crystal & symmetry & functional & remark & surface energy γ [J m⁻²] \\
\hline
(001)-oriented AsCa₃N surface & Pnma, no. 62 & r2SCAN+rVV10 & may be polar & 1.2 \\
(0001)-oriented Ca₃O₁₂PbTi₄ surface & R3̄, no. 148 & r2SCAN meta-GGA & - & 0.0 \\